Simulation summary

1. scandium sesquiselenide in P-31m: r2SCAN+rVV10 volumetric mass density 4.53 g/cm^3, cohesive energy of the solid 5.24 eV atom⁻¹; vs experiment: Sc2Se3 (Fddd): cohesive energy 4.91 eV per atom (heats of formation); Sc2Se3 (Sc2S3 type, orthorhombic, Fddd): density 4.55 g/cm³ (298 K)
2. Lu6HgSnO12 in R3: HSE06 volume per atom 13.5 A^3/atom
3. Be3WN4 in Pmc21: AFQMC on cohesion (against r2SCAN) AFQMC correction to the cohesive energy -0.01 eV atom⁻¹
4. NaIn2Bi in Pmma: r2SCAN+rVV10 volume per atom 26.8 A^3/atom
5. Co2GeTe5 in P21/c: r2SCAN+rVV10 volumetric mass density 7.73 g/cm^3, energy relative to the most stable decomposition products 195 meV per atom, cohesive energy of the solid 3.29 eV atom⁻¹, DOS(EF) 0.48 per eV per atom
6. magnesium tin nitride in I-42d: r2SCAN ΔHf -0.48 eV atom⁻¹
7. AlRh3O6 in R3: derived from VASP (r2SCAN) and from the RPA on formation and cohesion (on r2SCAN's orbitals) absolute deviation of the functional's formation energy E_f from the RPA value 0.05 eV atom⁻¹
8. Fe5N in P2/m: r2SCAN largest atomic magnetic moment 3.13 μ_B, magnetisation μ0M 2.38 T, magnitude of the spin polarisation of the Fermi-level density of states 58 %, energy gain of the FM state over the most stable alternative spin configuration 23 meV per magnetic atom